DFT results

wurtzite ZnO (P63mc), N_O–Si_Zn pair, charge +1, atom: N with 1 Si at 1.69 Å and 3 Zn at 1.99 Å, part of the defect by r²SCAN ΔSCF (remark: such values missed their lab check) → core-level N 1s binding-energy shift (relative to N on O's site at charge -1) 1.91 eV, initial-state part of the N 1s shift (relative to N on O's site at charge -1) 1.47 eV, final-state (screening) part of the N 1s shift (relative to N on O's site at charge -1) 0.44 eV
H2SO4-induced splitting of the Si–N bond in a water-solvated silicon nitride cluster (SiF3-N(SiH3)2), 3 additional explicit water molecules, 1 M preassociated etchant, associative pathway by ωB97M-V/SMD//B3LYP-D4 (remark: this method missed its lab check; the change with temperature is unreliable; ωB97M-V's Si-N barriers are far below those from measured etch rates) → Gibbs energy barrier at 80 °C (largest rise from the reactants or any minimum reached first) 62.9 kJ/mol, log10 of the Eyring rate per bond in s⁻¹ (80 °C, 1 mol/L of preassociated etchant) 3.6, Gibbs energy barrier at 160 °C (largest rise from the reactants or any minimum reached first) 79.6 kJ/mol, log10 of the Eyring rate per bond in s⁻¹ (160 °C, 1 mol/L of preassociated etchant) 3.4
transition state of the gas-phase protolysis NiCp2 + N2H4 → Ni(NH2NH)Cp + CpH, on the S = 1 surface by ωB97X-D3(BJ) → magnitude of the imaginary frequency 374 cm-1, total Hirshfeld charge on the first reactant's atoms 0.13 e, net spin population on the first reactant's atoms 1.85
the gas-phase ion-pair formation e⁻ + SiH2(OSiMe3) → SiH(OSiMe3)⁺ + H⁻ + e⁻ by ωB97M-V//ωB97X-D3(BJ) (remark: not checked against measurements) → thermochemical threshold energy at 0 K 9.49 eV
Pt (single atom) / free-standing pristine 1L GaS by RPBE on r²SCAN+rVV10 geometries (remark: not checked against measurements; a trap on the path costs more to leave) → barrier to pass through the sheet from where it lands 0.94 eV
a free-standing (111) film of 8 cation layers cut from monoclinic (P21/c) HfO2, with 4 × (O replaced by 2 F) on each face per 49 Å² cell by r²SCAN+rVV10 (remark: not checked against measurements; the k-mesh can miss a band edge) → electron affinity (from the bulk band edge, mean of both faces) 5.40 eV
amorphous indium gallium oxide with an atomic In:Ga ratio of 2:1, O atom (neighbours Ga at 1.88 Å (which has 4 O), Ga at 1.90 Å (4 O), In at 2.13 Å (5 O); 2.63 Å from the defect) at interstitial H (charge -1; as H on metal; nearest metals In at 1.9 Å, Ga at 2.4 Å, In at 2.6 Å, Ga at 2.9 Å and In at 3.0 Å) by LAK on r²SCAN geometries (remark: such values missed their lab check; a learned potential made the glass; usually not the lowest form at this charge) → quadrupole coupling C_Q of ¹⁷O -4.08 MHz, field-gradient asymmetry η 0.43
a free-standing (110) film of 8 cation layers cut from monoclinic (P21/c) Hf0.5Zr0.5O2, Hf and Zr in alternate planes, with 1 × (O replaced by NH) on each face per 38 Å² cell by r²SCAN+rVV10 (remark: not checked against measurements; sensitive to the arrangement of H) → spacing between cation layers 7 and 8 (counted from the face with the higher vacuum level) 1.289 Å
PbAl5Ba5 (P-6m2), r2SCAN-relaxed structure by r²SCAN + spin-orbit coupling → mean Fermi velocity 4.66 ×10⁵ m/s
surface reaction BN(ads) → B(ads) + N(ads) on Si-terminated CoSi2(111) by harmonic transition-state theory on r²SCAN+rVV10//rev-vdW-DF2 (remark: the same calculation in rev-vdW-DF2 missed its lab check on barriers; the surface itself rearranges; the saddle has no imaginary mode on a rigid slab) → log10 of the backward rate constant in s⁻¹ (300 °C, per site at unit coverages) 6.5
atomic Mo bound to the oxygen-modified Mo(110) surface (8.0 O adatoms per nm²), supercell area of 1.12 nm² by RPBE//rev-vdW-DF2 (remark: the same calculation in rev-vdW-DF2 missed its lab check on clean surfaces) → formation energy (against Mo(s)) 1.93 eV, change in adsorption energy from the clean surface (positive if weaker) 0.94 eV
adsorbed CH3NH2 on Ir(111) by rev-vdW-DF2 → zero-point energy change on adsorption 0.1 eV, net Bader charge on the adsorbate 0.23 e, work function change on adsorption (one adsorbate per 1.03 nm²) -1.13 eV, highest harmonic wavenumber of the adsorbate 3378 cm-1
oxygen-transfer redox reaction MoOCl3(g) + CO(g) → MoCl3(g) + CO2(g) by transition-state theory with Eckart tunneling on PBE0-D3(BJ)//ωB97X-D3(BJ) (remark: the same calculation in ωB97M-V missed its lab check on rates; needs a change of spin, so may be far slower) → log10 of the rate constant in cm³ molecule⁻¹ s⁻¹ (100 °C, doublet path, high-pressure limit) -29.7, log10 of the rate constant in cm³ molecule⁻¹ s⁻¹ (200 °C, doublet path, high-pressure limit) -26.5, log10 of the rate constant in cm³ molecule⁻¹ s⁻¹ (300 °C, doublet path, high-pressure limit) -24.3, log10 of the rate constant in cm³ molecule⁻¹ s⁻¹ (400 °C, doublet path, high-pressure limit) -22.8
MnP-type RhSi(011) slab in which one Rh atom 3.3 Å below the Si-terminated surface is replaced by Ru, indices refer to a cell with b < a < c by rev-vdW-DF2 (remark: this method missed its lab check on pure metals) → substitution energy (Ru taken from solid Ru, Rh returned to solid Rh) 0.61 eV
amorphous In-Ga-Zn oxide (In:Ga:Zn = 2:1:3), O atom (bonded to 1 In and 3 Zn at 1.97 to 2.14 Å), defect-free, quenched sample 1 by r²SCAN with semicore states (remark: such values missed their lab check; a learned potential made the glass) → quadrupole coupling C_Q of ¹⁷O -2.49 MHz
low-density amorphous InGaZnO4 (5.24 g/cm³), Zn atom (with a share of the trapped electrons; neighbours O at 1.92, 1.94 and 2.02 Å; nearest metal In at 2.64 Å; 1.94 Å from the defect) at an O vacancy holding one H (charge -1; as H on metal; the missing O was bonded to 1 In, 1 Ga and 1 Zn; nearest metals In at 1.5 Å, Ga at 1.7 Å, Zn at 1.9 Å, Zn at 3.4 Å and Zn at 3.4 Å) by r²SCAN ΔSCF (remark: not checked against measurements; a learned potential made the glass; metals trap two of the electrons, and in HSE06 such forms are almost never as stable as charge +1; without the cell's charged background, about 0.2 eV higher per unit of positive charge) → core-level Zn 2p binding-energy shift (relative to its element's mean in the defect-free film) -0.20 eV